Computed values

| Compound | Symmetry | System | Functional | Remark | Result |
|---|---|---|---|---|---|
| amorphous InGaZnO4 (cooled at 3 K/ps) | - | O atom (bonded to 1 In and 2 Ga; 2.70 Å from the defect) at interstitial H (charge -1; as a hydroxyl; nearest metals Ga at 2.3 Å, Zn at 2.5 Å, Zn at 2.6 Å, In at 3.0 Å and Zn at 3.1 Å) | HSE06 on r2SCAN geometries | such values missed their lab check; a learned potential made the glass; it may ionize in a larger cell; metals trap two of the electrons, and in HSE06 such forms are almost never as stable as charge +1 | ¹⁷O C_Q 6.13 MHz |
| ordered Hf0.5Zr0.5O2 | Pc, no. 7 | sulfur atom occupying an oxygen lattice site (S_O), an ordered alloy, in its lowest form at each charge | DD-r2SCAN | the supercell may bias an open shell's anisotropy; not checked against measurements | linear strain dependence of the formation energy under in-plane biaxial tension on (001), defect charge -1, Fermi level pinned at the valence band edge -240 meV/%; linear coefficient of E_f(ε) for uniaxial stress in the [100] direction, ε > 0 in tension, charge state -1, εF at the VBM -48 meV/% |
| α-quartz silicon(IV) oxide | - | fluorine–hydrogen complex (F_O–H_i), charge -1, spin 1/2, about C1 symmetry, nucleus: O with 2 Si at 1.60 to 1.66 Å, 1.66 Å from the atom with the most spin | PBEsol on HSE06 geometries | this charge is never the stable one | isotropic ¹⁷O hyperfine constant A_iso -51.1 MHz; anisotropic ¹⁷O hyperfine coupling constant b (A∥ = a + 2b) -13.5 MHz; ¹⁷O quadrupole coupling constant -4.51 MHz; site spin magnetisation (Voronoi-cell integration) 0.088 electrons |
| elementary step SiF4* → SiF3* + F* on Si-covered Mo(321) with 16.2 preadsorbed Si atoms per nm² | - | 1.11 nm² cell | harmonic transition-state theory on RPBE//rev-vdW-DF2 | the surface itself rearranges | common logarithm of the rate constant of the back reaction in s⁻¹ per site, at 300 °C and unit coverages -1.0 |
| amorphous In-Zn-O with In:Zn = 2:1 | - | In atom (bonded to 6 O; 3.93 Å from the defect) at interstitial H (charge +1; as a hydroxyl; nearest metals Zn at 2.4 Å, Zn at 2.5 Å, In at 2.6 Å, In at 2.7 Å and In at 2.9 Å) | r2SCAN | not checked against measurements; a learned potential made the glass; without the cell's charged background, about 0.2 eV higher per unit of positive charge; with the core hole its sign may differ | initial-state chemical shift of the In 1s binding energy from its mean in the defect-free film 0.11 eV; In 1s binding energy shift without final-state effects, relative to the same atom in the absence of the defect 0.02 eV |
| dissociation of adsorbed CH3CH into CH3C* and H* on Al-terminated RuAl(100) | - | - | harmonic transition-state theory on optB88-vdW//rev-vdW-DF2 | the same calculation in rev-vdW-DF2 missed its lab check on barriers | log10(k1/s⁻¹), forward step, T = 200 °C -2.1; log10(k1/s⁻¹), forward step, T = 300 °C 0.5; log10(k1/s⁻¹), forward step, T = 400 °C 2.4; common logarithm of the rate constant of the back reaction in s⁻¹ per site, at 300 °C and unit coverages 6.1 |
| gas-phase reaction Sr(mmp)2 → Sr(mmp) + mmp | - | mmp: 1-methoxy-2-methyl-2-propoxo | a collision-limit estimate on ωB97M(2)//PBE0-D3(BJ) | not checked against measurements | log₁₀ of the upper-bound high-pressure-limit rate coefficient in s⁻¹ at 200 °C -27.2; log₁₀ of the upper-bound high-pressure-limit rate coefficient in s⁻¹ at 300 °C -18.8; log₁₀ of the upper-bound high-pressure-limit rate coefficient in s⁻¹ at 400 °C -12.9 |
| clean (010) face of orthorhombic NiSi (Pnma, shortest axis b) | - | Si atom (in Cl4Si2; bonded to 2 Cl and Si, and to Si of the surface) of reacted Si2Cl6 (split into Cl4Si2 (on Ni and Si) and 2 × Cl (on Si)), coverage 0.89 per nm² | r2SCAN on r2SCAN+rVV10 geometries | the thin slab distorts; the surface is metastable, as it has a lower form; other products may be lower | Q_Bader of Si (ground state) 0.97 e; Q_Bader of Si (final state, incl. core-hole charge) 0.22 e; Bader electrons gained by the adsorbate upon core-hole creation (overestimates the charge transfer) 1.10 |